First-principles data

We ran r²SCAN+rVV10 on In3AsSe3 in R3m and found that its net magnetic moment μ is 0.00 μ_B/atom.
When Au2PbP2 in Cmcm is calculated with r²SCAN+rVV10, the net magnetic moment μ is 0.00 μ_B/atom.
When YZr2TaO8 in #13 is calculated with HSE06, the net magnetic moment μ is 0.00 μ_B/atom.
When In3AsTe3 in #25 is calculated with HSE06, the net magnetic moment μ is 0.00 μ_B/atom.
When TlNiO3 (thallium nickelate) in #146 is calculated with r²SCAN+U, the net magnetic moment μ is 0.20 μ_B/atom.
We ran r²SCAN on ThCoAsN in P4/nmm (remark: the magnetic order is undecided) and found that its net magnetic moment μ is 0.15 μ_B/atom.
When Zr2AsTe in #194 is calculated with r²SCAN, the net magnetic moment μ is 0.00 μ_B/atom.
We ran r²SCAN on Pb3MgNb2O9 (lead magnesium niobate) in #12 and found that its net magnetic moment μ is 0.00 μ_B/atom.